{"formula": "hexagonal lanthana", "case": "hafnium at the lanthanum position adjacent to hafnium at the lanthanum position, charge +1, spin 1/2, about C1 symmetry, nucleus: La with 7 O at 2.39 to 2.63 Å, 4.01 Å from the atom with the most spin", "xc": "r2SCAN on HSE06 geometries", "remark": "this charge is never the stable one; the isotropic part lacks core polarization", "A_iso(¹³⁹La) [MHz]": 19.0, "axial component T of the ¹³⁹La A-tensor (A∥ = a_iso + 2T) [MHz]": 0.55}